formula & space group & case & functional & remark & defect formation energy [eV] \\
\hline
ordered BeZn$_2$Se$_{0.5}$Te$_{2.5}$ & Cm & neutral selenium antisite on the tellurium site (site 2 of 5), 36-atom supercell, referenced to the pure elements & r²SCAN+SOC & doubtful: it includes the strain energy of another functional's geometry & -0.67 \\
YRh$_7$ & Fm$\bar{3}$m & neutral rhodium-site vacancy (next to 12 Rh), 32-atom supercell, Y-rich conditions & r²SCAN & - & 2.66 \\
Y$_4$Ir$_4$Ga & C2/m & neutral yttrium-site vacancy (7-fold site), 27-atom supercell, referenced to the pure elements & r²SCAN+SOC & doubtful: it includes the strain energy of another functional's geometry & 3.97 \\
RbPdCuF$_5$ & Imma & neutral palladium-site vacancy, 32-atom supercell, referenced to the pure elements & HSE06 & doubtful: it includes the strain energy of another functional's geometry & 3.56 \\
B$_3$N$_2$As & P3m1 & neutral arsenic-site vacancy (site 1 of 2), 48-atom supercell, referenced to the pure elements & r²SCAN & - & -0.37 \\
CdZn6S7 & C2 & neutral Zn vacancy (site 3 of 3), 28-atom cell, from the pure elements & LDA & doubtful: it includes the strain energy of another functional's geometry & 4.41 \\
Li5NBr2 & Immm & neutral Br interstitial, 40-atom cell, from the pure elements & LDA & doubtful: it includes the strain energy of another functional's geometry & -0.13 \\
TiIr$_2$Co$_3$Al$_2$ & P$\bar{4}$m2 & neutral cobalt-site vacancy (8-fold site), 32-atom supercell, referenced to the pure elements & GGA-PBEsol & - & 1.05 \\
BaMgSiS$_4$ & P2$_1$/m & neutral sulfur-site vacancy (site 1 of 3), 28-atom supercell, referenced to the pure elements & rVV10 & doubtful: it includes the strain energy of another functional's geometry & 2.41 \\
TiMo$_6$CrN$_8$ & P$\bar{1}$ & neutral molybdenum-site vacancy (site 1 of 3), 32-atom supercell, referenced to the pure elements & GGA-PBEsol & doubtful: it relaxed to a cell whose proportions differ from the given one's by over 8% & 2.14 \\
TiPt$_9$Pd$_2$ & P4/mmm & neutral palladium-site vacancy, 24-atom supercell, referenced to the pure elements & HSE06 & doubtful: it includes the strain energy of another functional's geometry & 0.94 \\
Sc$_4$Ag$_2$ZnAl & R$\bar{3}$m & neutral silver antisite on the aluminum site, 32-atom supercell, referenced to the pure elements & GGA-PBEsol & - & 0.22 \\
Cs2Sr2AsBi & P4mm & neutral As interstitial, 24-atom cell, from the pure elements & r²SCAN & - & 0.21 \\
Pt$_4$Si & P4/nmm & neutral interstitial hydrogen atom, 40-atom supercell, Si-rich conditions & r²SCAN+rVV10 & - & 0.37 \\
CaCuAl & I4/mmm & neutral copper self-interstitial, 30-atom supercell, referenced to the pure elements & r²SCAN+rVV10 & - & 0.76 \\
ordered In$_{0.75}$Al$_{0.25}$P$_{0.5}$Sb$_{0.5}$ & Amm2 & neutral aluminum antisite on the indium site (site 2 of 2), 32-atom supercell, referenced to the pure elements & r²SCAN & - & -0.29 \\
ordered ZnS$_{0.4}$Se$_{0.2}$Te$_{0.4}$ & Cm & neutral tellurium-site vacancy (site 2 of 2), 30-atom supercell, referenced to the pure elements & PET-OMAD-S (machine-learned potential) & - & 2.64 \\
SnSi$_5$C$_3$Ge$_3$ & Pmm2 & neutral carbon-site vacancy (site 3 of 3), 48-atom supercell, referenced to the pure elements & r²SCAN & - & 1.06 \\
PtSTe & C2/m & neutral sulfur antisite on the platinum site, 36-atom supercell, referenced to the pure elements & HSE06 & doubtful: it includes the strain energy of another functional's geometry & 2.99 \\
Hf$_4$SnSe$_9$Te & Cm & neutral hafnium-site vacancy (site 3 of 4), 30-atom supercell, referenced to the pure elements & HSE06+D3(BJ) & doubtful: it includes the strain energy of another functional's geometry & 7.16 \\
ordered In$_{0.75}$Ga$_{0.125}$Al$_{0.125}$N & Cm & neutral indium-site vacancy (site 4 of 6), 32-atom supercell, referenced to the pure elements & vdW-DF2 & doubtful: it includes the strain energy of another functional's geometry & 5.08 \\
ordered CdS$_{0.2}$Se$_{0.8}$ & I$\bar{4}$ & neutral cadmium-site vacancy (next to 1 S and 3 Se), 30-atom supercell, referenced to the pure elements & GGA-PBEsol & doubtful & 3.50 \\
Li$_2$SnS$_3$ & C2/c & neutral tin-site vacancy (site 2 of 2), 24-atom supercell, referenced to the pure elements & r²SCAN+rVV10 & doubtful: it includes the strain energy of another functional's geometry & 6.62 \\
La5Pd2Ga & Fmmm & neutral Ga interstitial, 32-atom cell, from the pure elements & GGA-PBEsol & - & -0.27 \\
In$_4$Ga$_2$Se$_5$S & P3m1 & neutral sulfur antisite on the selenium site (site 2 of 5), 36-atom supercell, referenced to the pure elements & MS1 & doubtful: it includes the strain energy of another functional's geometry & -0.15 \\
Al$_6$P$_2$As$_3$Sb & Pmm2 & neutral aluminum-site vacancy (site 6 of 6), 24-atom supercell, referenced to the pure elements & GGA-PBEsol & - & 2.66 \\
PbSn$_5$Se$_6$ & C2/m & neutral interstitial fluorine atom, 36-atom supercell, referenced to the pure elements & LDA & - & -2.46 \\
ordered In$_{0.375}$Al$_{0.625}$P$_{0.125}$As$_{0.875}$ & Pm & neutral phosphorus self-interstitial, 32-atom supercell, referenced to the pure elements & PBEsol+D3(BJ) & doubtful: it includes the strain energy of another functional's geometry & 2.49 \\
MgAg$_{14}$Al & Amm2 & neutral interstitial hydrogen atom, 32-atom supercell, referenced to the pure elements & PET-OMAD-S (machine-learned potential) & - & 0.50 \\
ordered AlAs$_{0.75}$Sb$_{0.25}$ & I2$_1$2$_1$2$_1$ & neutral aluminum-site vacancy (next to 2 As and 2 Sb), 32-atom supercell, referenced to the pure elements & GGA-PBEsol & - & 2.83 \\
PtSeTe & P$\bar{3}$m1 & neutral tellurium antisite on the platinum site (next to 3 Se and 3 Te), 36-atom supercell, referenced to the pure elements & r²SCAN+SOC & doubtful: it includes the strain energy of another functional's geometry & 2.13 \\
NbW2Mo5 & I4/mmm & neutral Mo vacancy (next to 2 Mo, 2 Nb and 4 W), 32-atom cell, from the pure elements & r²SCAN & - & 3.63 \\